Simulation summary

Q: What does PET-OMat-S (machine-learned potential) give for Ni2Cu3Au3 (P2/m, no. 10)?
A: The bulk modulus B is 153 GPa.

Task: estimate the PET-OMAD-S (machine-learned potential) result for InGa2Al2As5 (Imm2, no. 44).
Answer: bulk modulus B 63 GPa

Q: What does EAM (force field) give for TiWTa4Al18 (Cmmm, no. 65)?
A: The bulk modulus B is 45 GPa.

Q: What does PET-OMat-S+D3(BJ) (machine-learned potential) give for In3GaSe4 (Pm)?
A: The bulk modulus B is 27 GPa.

Task: estimate the MACE-MPA-0 (machine-learned potential) result for Bi2Sb2Se3Te3 (C2/m, no. 12).
Answer: bulk modulus B 22 GPa

Q: What does PBE give for ScAl2InN4 (Cm, no. 8) (remark: doubtful)?
A: The bulk modulus B is 163 GPa.

Task: estimate the PET-OMat-S (machine-learned potential) result for HfVO4 (P21/c).
Answer: bulk modulus B 211 GPa

Q: What does PBEsol give for AlIn2GaP4 (Pm, no. 6)?
A: The bulk modulus B is 76 GPa.

Task: estimate the PET-OMAD-S (machine-learned potential) result for RbBa2PCl2 (P-6m2, no. 187).
Answer: bulk modulus B 26 GPa

Task: estimate the PBEsol result for AlGaSb2 (P-4m2, no. 115).
Answer: bulk modulus B 53 GPa

Q: What does LDA give for AsP (R3m, no. 160)?
A: The bulk modulus B is 65 GPa.

Task: estimate the MACE-MPA-0 (machine-learned potential) result for Hf3Mo2WN6 (P3).
Answer: bulk modulus B 240 GPa

Q: What does SevenNet-l3i5 (machine-learned potential) give for Sn4S5Te2Se (Cm, no. 8)?
A: The bulk modulus B is 28 GPa.

Experiment gives GaSb (F-43m) a bulk modulus of 55 GPa (crystalline).
Task: estimate the PET-OMat-S (machine-learned potential) result for GaSb.
Answer: bulk modulus B 46 GPa

Task: estimate the PET-OMat-S (machine-learned potential) result for TiTaSiGe (Cm).
Answer: bulk modulus B 142 GPa

Q: What does SevenNet-l3i5 (machine-learned potential) give for Y2Sc3N5 (C2/m, no. 12)?
A: The bulk modulus B is 177 GPa.

Task: estimate the SevenNet-0 (machine-learned potential) result for Al2TaNbO8 (Immm, no. 71).
Answer: bulk modulus B 206 GPa

Experimentally, AlSb (F-43m) has a bulk modulus of 58.1 GPa.
Q: What does MACE-MPA-0 (machine-learned potential) give for AlSb?
A: The bulk modulus B is 54 GPa.

Experimentally, AlAs (zincblende, F-43m) has a bulk modulus of 77 GPa.
Q: What does PET-OMAD-S (machine-learned potential) give for rock-salt AlAs (Fm-3m, no. 225)?
A: The bulk modulus B is 89 GPa.

Q: What does PBE+D3(BJ) give for Hf2PS2Cl (Pm, no. 6)?
A: The bulk modulus B is 35 GPa.

Task: estimate the LDA result for Cd2STe (Pmn21).
Answer: bulk modulus B 53 GPa

Task: estimate the PBEsol result for GeSi3O8 (P2/m, no. 10).
Answer: bulk modulus B 276 GPa

Q: What does PET-OMat-S (machine-learned potential) give for Ir4NiPd3Ge3Si5 (Pm, no. 6)?
A: The bulk modulus B is 164 GPa.

Q: What does MACE-MPA-0 (machine-learned potential) give for CsRbCd2Br6 (Fm-3m, no. 225)?
A: The bulk modulus B is 23 GPa.

Task: estimate the PET-OMat-S (machine-learned potential) result for Fe2PtNi (Pmmm).
Answer: bulk modulus B 177 GPa

Experimentally, Sr (Fm-3m) has a bulk modulus of 12 GPa (fcc).
Task: estimate the SevenNet-l3i5 (machine-learned potential) result for Sr (Fm-3m).
Answer: bulk modulus B 10 GPa

Task: estimate the PET-OMAD-S (machine-learned potential) result for WMo2Si6 (C222, no. 21).
Answer: bulk modulus B 206 GPa

Q: What does SevenNet-l3i5 (machine-learned potential) give for Zr3Cu2Pd2Si2 (Amm2, no. 38)?
A: The bulk modulus B is 142 GPa.

Q: What does rigid-ion Morse (force field) give for MgZnGe2O6 (R3, no. 146)?
A: The bulk modulus B is 189 GPa.

Task: estimate the SevenNet-0 (machine-learned potential) result for Bi3GaO6 (R3, no. 146).
Answer: bulk modulus B 79 GPa

Q: What does MACE-MPA-0 (machine-learned potential) give for InAlO3 (Cm)?
A: The bulk modulus B is 89 GPa.

Q: What does PET-OMAD-S (machine-learned potential) give for Ta2WSi6 (C222, no. 21)?
A: The bulk modulus B is 190 GPa.